First-principles data

At the RPA@PBEsol level, MnFe [P4/nmm, no. 129] (remark: doubtful: it includes the strain energy of another functional's geometry) shows a formation energy per atom of 0.10 eV/atom.

According to SevenNet-0 (machine-learned potential), Y3CoAlS7 [P63] has a formation energy per atom of -1.56 eV/atom.

At the DFT-PBEsol level, TaV₂C₂ [Cmc2₁, no. 36] shows a formation energy per atom of -0.53 eV/atom.

At the DFT-r2SCAN level, Ni5Ir [P4/mmm] shows a formation energy per atom of 0.05 eV/atom.

At the DFT-r2SCAN level, Zr₄AuC₂As [P-6m2, no. 187] shows a formation energy per atom of -0.99 eV/atom.

According to DFT-HSE06, W2TiSi2C5 [P3m1] (remark: doubtful: it includes the strain energy of another functional's geometry) has a formation energy per atom of 0.24 eV/atom.

According to DFT-PBEsol, Co2Sn3 [R-3c] has a formation energy per atom of -0.06 eV/atom.

According to DFT-PBEsol, Cu₄Ag₅ [I4/mmm, no. 139] has a formation energy per atom of 0.09 eV/atom.

According to SevenNet-0 (machine-learned potential), Cs₂LuScTe₄ [R-3m, no. 166] has a formation energy per atom of -1.33 eV/atom.

At the optB88-vdW level, Zn₂GaGe [Pmma, no. 51] (remark: doubtful: it includes the strain energy of another functional's geometry) shows a formation energy per atom of 0.16 eV/atom.

At the DFT-PBEsol level, Sc₅HfMn₄ [P4/mmm, no. 123] shows a formation energy per atom of 0.14 eV/atom.

According to DFT-r2SCAN, ordered Hf₀.₂₅Ti₀.₇₅Al₂ [Cm, no. 8] has a formation energy per atom of -0.47 eV/atom.

According to PET-OMat-S (machine-learned potential), YNi [P6₃/mmc, no. 194] has a formation energy per atom of -0.36 eV/atom.

According to DFT-r2SCAN, Rh₃Ni [R-3m, no. 166] (remark: doubtful: it includes the strain energy of another functional's geometry) has a formation energy per atom of 0.04 eV/atom.

At the AM05 level, Sc₃ZrAu₂ [P4/mmm, no. 123] (remark: doubtful: it includes the strain energy of another functional's geometry) shows a formation energy per atom of -0.53 eV/atom.

At the DFT-PBEsol level, V₂Ir [I4/mmm, no. 139] shows a formation energy per atom of -0.36 eV/atom.